Within hybrid DFT (HSE06), He_i^× in CrMnSb2O8 (space group Cmmm, no. 65) (supercell of 24 atoms) (remark: not the ground state) is found to have a calculated largest E_g near the Fermi energy of 2.026 eV, a calculated energy gap between occupied and unoccupied states of 2.026 eV, a net spin magnetic moment per cell of 14 Bohr magnetons and a largest atomic spin magnetic moment of 3.775 Bohr magnetons.
Within mBEEF, Hf4TiS4Se6 (space group P3m1, no. 156) is found to have a calculated largest E_g near the Fermi energy of 0.276 eV and a calculated energy gap between occupied and unoccupied states of 0.276 eV.
Within hybrid DFT (HSE06), Ge_Bi in Rb2LaBiSe4 (space group P2/m, no. 10) (1 of 4 replaced) is found to have a calculated largest E_g near the Fermi energy of 1.387 eV, a calculated energy gap between occupied and unoccupied states of 0.480 eV, a net spin magnetic moment per cell of 1 Bohr magnetons and a largest atomic spin magnetic moment of 0.166 Bohr magnetons.
Within DFT (r2SCAN), MgSn5Te6 (space group C2/m, no. 12) is found to have a calculated largest E_g near the Fermi energy of 0.294 eV and a calculated energy gap between occupied and unoccupied states of 0.294 eV.